Calculated properties

crystal & symmetry & case & theory & remark & result \\
\hline
trigonal Cs3Sb2Br9 & P-3m1 & Pb substituting for Sb, 1 in 4 & DFT-PBE & doubtful: the moment doesn't fit the electron count, so bands are partly filled on this k-mesh & net spin moment of the cell 0.555 μB; largest spin moment on one atom 0.046 μB \\
AlInN2 & P3m1 & - & PBE+D3(BJ) & doubtful: the cell and its end members may not have kept one structure & energy of mixing from AlN and InN in the P63mc structure 137.7 meV/atom \\
NaAgGa$_2$Br$_8$ & Amm2, No. 38 & - & PBE0 & doubtful: it includes the strain energy of another functional's geometry & energy of mixing from NaGaBr4 and AgGaBr4 in the Cmcm structure 1.899 meV/atom \\
InGa$_2$As$_3$ & Imm2, No. 44 & - & r²SCAN+D3(BJ)-ATM & - & computed smallest direct gap 0.595 eV \\